| formula | symmetry | lab value | functional | result |
|---|---|---|---|---|
| NaSm3SiS7 | P63 | - | r2SCAN shifted to the HSE06 gap | refractive index extrapolated to infinite wavelength 2.47; ε_inf 6.11; optical constant n at 589 nm 2.60; birefringence in the long-wavelength limit 0.008; birefringence (λ = 589 nm) 0.005; V-number 15 |
| CuAsTeSe | R3m | - | r2SCAN shifted to the HSE06 gap + SOC | refractive index extrapolated to infinite wavelength 4.26; ε_inf 18.1; optical constant n at 589 nm 3.33; birefringence in the long-wavelength limit 0.802; birefringence (λ = 589 nm) 0.636; direct absorption onset at α = 1 μm⁻¹ 0.76 eV |
| PdNiCsF6 | C2 | - | r2SCAN+U shifted to the HSE06 gap | refractive index extrapolated to infinite wavelength 1.56; ε_inf 2.43; optical constant n at 589 nm 1.59; birefringence in the long-wavelength limit 0.072; birefringence (λ = 589 nm) 0.084; V-number 20 |
| LiPbPuCl6 | P-31c | - | r2SCAN+rVV10 shifted to the HSE06 gap | refractive index extrapolated to infinite wavelength 1.79; ε_inf 3.20; optical constant n at 589 nm 1.82; birefringence in the long-wavelength limit 0.022; birefringence (λ = 589 nm) 0.023; V-number 40 |
| TiMnLu2O6 | P21/c | - | r2SCAN+U shifted to the HSE06 gap | refractive index extrapolated to infinite wavelength 2.17; ε_inf 4.73; optical constant n at 589 nm 2.26; birefringence in the long-wavelength limit 0.071; birefringence (λ = 589 nm) 0.092; V-number 17 |
| rhombohedral silver bismuth selenide | R-3m | - | r2SCAN shifted to the HSE06 gap + SOC | refractive index extrapolated to infinite wavelength 4.71; ε_inf 22.2; optical constant n at 589 nm 5.99; birefringence in the long-wavelength limit 0.284; birefringence (λ = 589 nm) 0.402; direct absorption onset at α = 1 μm⁻¹ 1.00 eV |
| C12H14N2O4S | Pc | - | r2SCAN+rVV10 shifted to the HSE06 gap | refractive index extrapolated to infinite wavelength 1.78; ε_inf 3.18; optical constant n at 589 nm 1.84; birefringence in the long-wavelength limit 0.106; birefringence (λ = 589 nm) 0.110; V-number 16 |
| Cd3PuO6 | R-3 | - | r2SCAN shifted to the HSE06 gap | refractive index extrapolated to infinite wavelength 2.17; ε_inf 4.71; optical constant n at 589 nm 2.30; birefringence in the long-wavelength limit 0.021; birefringence (λ = 589 nm) 0.026; direct absorption onset at α = 1 μm⁻¹ 2.58 eV |
| RbPbSmBr6 | P-31c | - | r2SCAN+rVV10 shifted to the HSE06 gap | refractive index extrapolated to infinite wavelength 1.86; ε_inf 3.45; optical constant n at 589 nm 1.91; birefringence in the long-wavelength limit 0.040; birefringence (λ = 589 nm) 0.048; V-number 21 |
| CrYF6 | Fm-3m | - | r2SCAN+U shifted to the HSE06 gap | refractive index extrapolated to infinite wavelength 1.42; ε_inf 2.02; optical constant n at 589 nm 1.43; V-number 74; direct absorption onset at α = 1 μm⁻¹ 6.91 eV; computed E_onset − Eg 1.15 eV |
| scandium zirconate | P1 | - | r2SCAN shifted to the HSE06 gap | refractive index extrapolated to infinite wavelength 2.06; ε_inf 4.23; optical constant n at 589 nm 2.09; birefringence in the long-wavelength limit 0.032; birefringence (λ = 589 nm) 0.034; V-number 40 |
| Pd3Sr2O8 | C2/m | - | r2SCAN shifted to the HSE06 gap | refractive index extrapolated to infinite wavelength 2.38; ε_inf 5.67; optical constant n at 589 nm 2.54; birefringence in the long-wavelength limit 0.243; birefringence (λ = 589 nm) 0.278; direct absorption onset at α = 1 μm⁻¹ 2.79 eV |
| C3H18ClLaNO13P3 | Cc | - | r2SCAN+rVV10 shifted to the HSE06 gap | refractive index extrapolated to infinite wavelength 1.60; ε_inf 2.57; optical constant n at 589 nm 1.62; birefringence in the long-wavelength limit 0.017; birefringence (λ = 589 nm) 0.017; V-number 70 |
| Ba2PF | P3m1 | - | r2SCAN+rVV10 shifted to the HSE06 gap | refractive index extrapolated to infinite wavelength 2.41; ε_inf 5.81; optical constant n at 589 nm 3.02; birefringence in the long-wavelength limit 0.005; birefringence (λ = 589 nm) 0.154; direct absorption onset at α = 1 μm⁻¹ 1.93 eV |
| BaPd(IO3)4 | P1 | - | r2SCAN shifted to the HSE06 gap | refractive index extrapolated to infinite wavelength 1.96; ε_inf 3.85; optical constant n at 589 nm 2.01; birefringence in the long-wavelength limit 0.170; birefringence (λ = 589 nm) 0.190; V-number 27 |
| HgK2Br2Cl2 | Pbam | - | r2SCAN+rVV10 shifted to the HSE06 gap | refractive index extrapolated to infinite wavelength 1.82; ε_inf 3.31; optical constant n at 589 nm 1.88; birefringence in the long-wavelength limit 0.024; birefringence (λ = 589 nm) 0.032; V-number 19 |
| Mo2MgLa4O12 | P-1 | - | r2SCAN+U shifted to the HSE06 gap | refractive index extrapolated to infinite wavelength 2.21; ε_inf 4.87; optical constant n at 589 nm 2.31; birefringence in the long-wavelength limit 0.081; birefringence (λ = 589 nm) 0.096; direct absorption onset at α = 1 μm⁻¹ 2.20 eV |
| MoCs2I2Cl4 | I4/mmm | - | r2SCAN+U+rVV10 shifted to the HSE06 gap | refractive index extrapolated to infinite wavelength 2.00; ε_inf 3.99; optical constant n at 589 nm 2.10; birefringence in the long-wavelength limit 0.105; birefringence (λ = 589 nm) 0.153; direct absorption onset at α = 1 μm⁻¹ 3.22 eV |
| nickel aluminum oxide | Cm | NiAl2O4 (Fd-3m): refractive index 1.875 (at 589 nm) | r2SCAN+U shifted to the HSE06 gap | refractive index extrapolated to infinite wavelength 1.79; ε_inf 3.20; optical constant n at 589 nm 1.81; birefringence in the long-wavelength limit 0.012; birefringence (λ = 589 nm) 0.013; V-number 52 |
| Sr3SeO6 | Cc | - | r2SCAN shifted to the HSE06 gap | refractive index extrapolated to infinite wavelength 1.86; ε_inf 3.47; optical constant n at 589 nm 1.89; birefringence in the long-wavelength limit 0.011; birefringence (λ = 589 nm) 0.011; V-number 47 |
| Li3Nd2SmTe6 | C2/m | - | r2SCAN+rVV10 shifted to the HSE06 gap | refractive index extrapolated to infinite wavelength 2.80; ε_inf 7.86; optical constant n at 589 nm 3.28; birefringence in the long-wavelength limit 0.118; birefringence (λ = 589 nm) 0.229; direct absorption onset at α = 1 μm⁻¹ 2.56 eV |
| Cs3HI2 | P-3m1 | - | r2SCAN+rVV10 shifted to the HSE06 gap | refractive index extrapolated to infinite wavelength 1.71; ε_inf 2.91; optical constant n at 589 nm 1.75; birefringence in the long-wavelength limit 0.018; birefringence (λ = 589 nm) 0.021; V-number 24 |
| Ba3WO6 | P21/c | - | r2SCAN shifted to the HSE06 gap | refractive index extrapolated to infinite wavelength 2.03; ε_inf 4.13; optical constant n at 589 nm 2.08; birefringence in the long-wavelength limit 0.016; birefringence (λ = 589 nm) 0.017; V-number 27 |
| P2O3F4 | Pcca | - | r2SCAN+rVV10 shifted to the HSE06 gap | refractive index extrapolated to infinite wavelength 1.45; ε_inf 2.10; optical constant n at 589 nm 1.46; birefringence in the long-wavelength limit 0.057; birefringence (λ = 589 nm) 0.059; V-number 95 |
| C9H7Mo2N7O6 | P-1 | - | r2SCAN+rVV10 shifted to the HSE06 gap | refractive index extrapolated to infinite wavelength 1.95; ε_inf 3.81; optical constant n at 589 nm 2.02; birefringence in the long-wavelength limit 0.410; birefringence (λ = 589 nm) 0.473; V-number 18 |
| Ca3Fe2Hf2SiO12 | I41/acd | - | r2SCAN+U shifted to the HSE06 gap | refractive index extrapolated to infinite wavelength 1.90; ε_inf 3.62; optical constant n at 589 nm 1.94; birefringence in the long-wavelength limit 0.011; birefringence (λ = 589 nm) 0.014; V-number 33 |
| VK2Cs3F9 | C2/m | - | r2SCAN+U shifted to the HSE06 gap | refractive index extrapolated to infinite wavelength 1.49; ε_inf 2.23; optical constant n at 589 nm 1.51; birefringence in the long-wavelength limit 0.011; birefringence (λ = 589 nm) 0.012; V-number 62 |
| YbI3O9 | P21/c | - | r2SCAN shifted to the HSE06 gap | refractive index extrapolated to infinite wavelength 1.85; ε_inf 3.41; optical constant n at 589 nm 1.87; birefringence in the long-wavelength limit 0.080; birefringence (λ = 589 nm) 0.085; V-number 50 |
| Bi2Sr5OS | P4/mmm | - | r2SCAN+rVV10 shifted to the HSE06 gap | refractive index extrapolated to infinite wavelength 2.65; ε_inf 7.04; optical constant n at 589 nm 3.27; birefringence in the long-wavelength limit 0.037; birefringence (λ = 589 nm) 0.164; direct absorption onset at α = 1 μm⁻¹ 1.51 eV |
| Rb4Br3F | P2/c | - | r2SCAN+rVV10 shifted to the HSE06 gap | refractive index extrapolated to infinite wavelength 1.58; ε_inf 2.50; optical constant n at 589 nm 1.60; birefringence in the long-wavelength limit 0.007; birefringence (λ = 589 nm) 0.007; V-number 41 |
| MnLuCsS3 | Cmcm | - | r2SCAN+rVV10 shifted to the HSE06 gap | refractive index extrapolated to infinite wavelength 2.18; ε_inf 4.75; optical constant n at 589 nm 2.28; birefringence in the long-wavelength limit 0.168; birefringence (λ = 589 nm) 0.223; V-number 15 |
| Np2NaRbBr8 | P-1 | - | r2SCAN+rVV10 shifted to the HSE06 gap | refractive index extrapolated to infinite wavelength 1.77; ε_inf 3.14; optical constant n at 589 nm 1.81; birefringence in the long-wavelength limit 0.104; birefringence (λ = 589 nm) 0.130; V-number 24 |